At the RPBE level, MnCo3 in Pm-3m (remark: doubtful) shows an electronic DOS in a window of about ±0.2 eV centered on the Fermi energy of 1.811 states/eV per atom and a mean Fermi speed of 2.303 10⁵ m/s.
At the DFT (PBE) level, Mn3Pt3Ni2 in P4mm (in the Mn3Co3Ni2 lattice) shows an electronic DOS in a window of about ±0.2 eV centered on the Fermi energy of 0.901 states/eV per atom.
At the r2SCAN+rVV10 level, cobalt monogermanide in P6_3/mmc shows an electronic DOS in a window of about ±0.2 eV centered on the Fermi energy of 0.536 states/eV per atom and a mean Fermi speed of 5.198 10⁵ m/s.
According to revPBE+SOC, ScAg3C in Pm-3m has an electronic DOS in a window of about ±0.2 eV centered on the Fermi energy of 0.808 states/eV per atom.
At the DFT (PBE) level, Ni5Zn2Al3 in P4/mmm (+2% (100) biaxial strain) shows an electronic DOS in a window of about ±0.2 eV centered on the Fermi energy of 0.491 states/eV per atom, an E_strained − E_unstrained of 3.082 meV atom⁻¹ and an avg. in-plane stress (+ = tension) of 2.567 GPa.
According to DFT (PBE), Pd6GeSi2 in P-62m (+3% (0001) biaxial strain, out-of-plane dimension fixed) has an electronic DOS in a window of about ±0.2 eV centered on the Fermi energy of 0.225 states/eV per atom.
According to vdW-DF, Hf2Ti2VN5 in Imm2 has an electronic DOS in a window of about ±0.2 eV centered on the Fermi energy of 0.487 states/eV per atom and a spin polarization near the Fermi level of 14.52 %.
According to DFT (PBEsol), CaPb5SnGeO2 in Amm2 has an electronic DOS in a window of about ±0.2 eV centered on the Fermi energy of 0.290 states/eV per atom.
According to DFT (PBE), Pd6SiGe2 in P3 (+2.4% (0001) biaxial strain, out-of-plane dimension fixed) has an electronic DOS in a window of about ±0.2 eV centered on the Fermi energy of 0.251 states/eV per atom and an avg. in-plane stress (+ = tension) of 8.226 GPa.
At the DFT (PBE) level, MoWN2 in P4/mmm (under an applied pressure of 2.5 GPa) shows an electronic DOS in a window of about ±0.2 eV centered on the Fermi energy of 0.705 states/eV per atom.
According to TPSS, HfZrN2 in P-6m2 (-0.8% (0001) biaxial strain) has an electronic DOS in a window of about ±0.2 eV centered on the Fermi energy of 0.259 states/eV per atom.
According to DFT (PBE), Nb2AsP in Imm2 (+5.4% shear strain between [100] and [010]) (remark: doubtful) has an electronic DOS in a window of about ±0.2 eV centered on the Fermi energy of 0.189 states/eV per atom.
At the DFT (PBEsol) level, Cd3PAs in Pmm2 (on the lattice of Cd3PSb) shows an electronic DOS in a window of about ±0.2 eV centered on the Fermi energy of 0.165 states/eV per atom.
At the DFT-LDA level, MnFe in Pm-3m (+3% [111] uniaxial strain, lateral dimensions fixed) shows an electronic DOS in a window of about ±0.2 eV centered on the Fermi energy of 1.208 states/eV per atom, a mean Fermi speed of 2.958 10⁵ m/s, a spin polarization near the Fermi level of 49.37 % and a maximum atom-resolved spin moment of 1.672 μ_B.
According to PBE+SOC, Si5C3Ge2 in I-4m2 (+1.6% biaxial strain in the (001) plane) has an electronic DOS in a window of about ±0.2 eV centered on the Fermi energy of 0.191 states/eV per atom.
At the WC level, a 2D sheet of VSSe shows an electronic DOS in a window of about ±0.2 eV centered on the Fermi energy of 0.565 states/eV per atom, a spin polarization near the Fermi level of -9.48 % and a maximum atom-resolved spin moment of 0.658 μ_B.